Computed values

Formula  Space group  Theory  Result
LaAg  Cmcm  r2SCAN  interband ε2 (0.5 eV) 77; interband ε2 (0.75 eV) 53; interband ε2 (1 eV) 39; interband ε2 (1.25 eV) 28; interband ε2 (1.5 eV) 20; interband ε2 (2 eV) 10
orthorhombic LaMg2Ru  No. 63  r2SCAN  interband ε2 (0.5 eV) 81; interband ε2 (0.75 eV) 36; interband ε2 (1 eV) 24; interband ε2 (1.25 eV) 26; interband ε2 (1.5 eV) 22; interband ε2 (2 eV) 18
HfZrPt4Al2  P-6m2  r2SCAN  interband ε2 (0.5 eV) 24; interband ε2 (0.75 eV) 15; interband ε2 (1 eV) 8.1; interband ε2 (1.25 eV) 12; interband ε2 (1.5 eV) 16; interband ε2 (2 eV) 11
orthorhombic AuCa2Ge3  No. 69  r2SCAN  interband ε2 (0.5 eV) 18; interband ε2 (0.75 eV) 35; interband ε2 (1 eV) 21; interband ε2 (1.25 eV) 17; interband ε2 (1.5 eV) 13; interband ε2 (2 eV) 15
BiIn2Se4  Imma  r2SCAN+rVV10  interband ε2 (3 eV) 11; interband ε2 (5 eV) 8.9
rhombohedral GeP3Te3Y8  No. 166  r2SCAN+rVV10  interband ε2 (3 eV) 9.3; interband ε2 (5 eV) 8.6
orthorhombic P2Th  No. 62  r2SCAN  interband ε2 (3 eV) 20; interband ε2 (5 eV) 9.2
tetragonal As2BaNiPd  No. 119  r2SCAN  interband ε2 (3 eV) 6.6; interband ε2 (5 eV) 7.2
trigonal Al2OTi6  No. 164  r2SCAN  interband ε2 (0.5 eV) 59; interband ε2 (0.75 eV) 46; interband ε2 (1 eV) 43; interband ε2 (1.25 eV) 32; interband ε2 (1.5 eV) 26; interband ε2 (2 eV) 23
UNiGa  P-62m  r2SCAN  interband ε2 (3 eV) 17; interband ε2 (5 eV) 10
monoclinic CuPd2Pt8  No. 12  r2SCAN  interband ε2 (3 eV) 11; interband ε2 (5 eV) 4.7
monoclinic CoIrNi2  No. 10  r2SCAN  interband ε2 (0.5 eV) 94; interband ε2 (0.75 eV) 64; interband ε2 (1 eV) 56; interband ε2 (1.25 eV) 45; interband ε2 (1.5 eV) 36; interband ε2 (2 eV) 27
hexagonal Cd2GaPt  No. 194  r2SCAN  interband ε2 (3 eV) 16; interband ε2 (5 eV) 5.2
PdSb2  Pnnm  r2SCAN  interband ε2 (3 eV) 16; interband ε2 (5 eV) 5.0
cubic Dy4MgRh  No. 216  r2SCAN  interband ε2 (3 eV) 11; interband ε2 (5 eV) 4.4
tetragonal Cu4Hf3Si6  No. 139  r2SCAN  interband ε2 (3 eV) 16; interband ε2 (5 eV) 11
tetragonal GaIn3Pd12  No. 123  r2SCAN  interband ε2 (3 eV) 11; interband ε2 (5 eV) 5.4
monoclinic B2HoNi2  No. 15  r2SCAN  interband ε2 (3 eV) 11; interband ε2 (5 eV) 6.3
tetragonal Ag4Te  No. 87  r2SCAN  interband ε2 (3 eV) 11; interband ε2 (5 eV) 6.8
LaAu11Ga  C2/m  r2SCAN  interband ε2 (3 eV) 10; interband ε2 (5 eV) 5.5
orthorhombic BaNi5Si3  No. 63  r2SCAN  interband ε2 (0.5 eV) 67; interband ε2 (0.75 eV) 48; interband ε2 (1 eV) 35; interband ε2 (1.25 eV) 29; interband ε2 (1.5 eV) 26; interband ε2 (2 eV) 18
NiCu3  C2/m  r2SCAN  interband ε2 (3 eV) 9.7; interband ε2 (5 eV) 4.8
tetragonal As2Si2TiV  No. 99  r2SCAN  interband ε2 (0.5 eV) 17; interband ε2 (0.75 eV) 20; interband ε2 (1 eV) 21; interband ε2 (1.25 eV) 15; interband ε2 (1.5 eV) 16; interband ε2 (2 eV) 24
orthorhombic Co2FeNi  No. 67  r2SCAN  interband ε2 (3 eV) 17; interband ε2 (5 eV) 4.8